Pd4Cu5 [I4/mmm, tetragonal]; r²SCAN; ⟨ε2^inter⟩ (800–2500 nm) 29
MoNiP2 [Pnma, orthorhombic]; r²SCAN; ⟨ε2^inter⟩ (800–2500 nm) 33
NiRhSi [P4/nmm]; r²SCAN; ⟨ε2^inter⟩ (800–2500 nm) 28
B2 YMg; r²SCAN; ⟨ε2^inter⟩ (800–2500 nm) 18
Ti3CrCo2 [P4/mmm, tetragonal]; r²SCAN; ⟨ε2^inter⟩ (800–2500 nm) 30
SrAu2Sb [Cmcm, orthorhombic]; r²SCAN; ⟨ε2^inter⟩ (800–2500 nm) 16
V4AuGaN2 [P-6m2, hexagonal]; r²SCAN; ⟨ε2^inter⟩ (800–2500 nm) 46
VCoNiZn [P4mm, tetragonal]; r²SCAN; ⟨ε2^inter⟩ (800–2500 nm) 27
SrLa2Sn2 [P4/mbm]; r²SCAN; ⟨ε2^inter⟩ (800–2500 nm) 17
C49 hafnium disilicide; r²SCAN; ⟨ε2^inter⟩ (800–2500 nm) 27
Ni2Sb3Te [Pm, monoclinic]; r²SCAN; ⟨ε2^inter⟩ (800–2500 nm) 28
Zr2AuC [Cmcm, orthorhombic]; r²SCAN; ⟨ε2^inter⟩ (800–2500 nm) 30
Sc4MgRu3 [P4/mmm, tetragonal]; r²SCAN; ⟨ε2^inter⟩ (800–2500 nm) 22
Fe2VAl [P4/mmm, tetragonal]; r²SCAN; ⟨ε2^inter⟩ (800–2500 nm) 19
CaScNi2Si4 [Amm2, orthorhombic]; r²SCAN; ⟨ε2^inter⟩ (800–2500 nm) 23
Ba2Sr3Ge3Si4 [P-62m, hexagonal]; r²SCAN; ⟨ε2^inter⟩ (800–2500 nm) 13
CaLa2SnO [P4/mmm, tetragonal]; r2SCAN+rVV10; ⟨ε2^inter⟩ (800–2500 nm) 20
HfTi2P [Cmcm, orthorhombic]; r²SCAN; ⟨ε2^inter⟩ (800–2500 nm) 33
Zr3PdPt2In2Ga [Amm2]; r²SCAN; ⟨ε2^inter⟩ (800–2500 nm) 24
MgCo4Si6 [I-42m, tetragonal]; r²SCAN; ⟨ε2^inter⟩ (800–2500 nm) 17
SrIrIn3Ga [Pmma]; r²SCAN; ⟨ε2^inter⟩ (800–2500 nm) 14
ZrNbAl6 [P4/mmm, tetragonal]; r²SCAN; ⟨ε2^inter⟩ (800–2500 nm) 21
Sr2AgAl7 [P-4m2, tetragonal]; r²SCAN; ⟨ε2^inter⟩ (800–2500 nm) 29
Pd6InTe2 [P-62m, hexagonal]; r²SCAN; ⟨ε2^inter⟩ (800–2500 nm) 31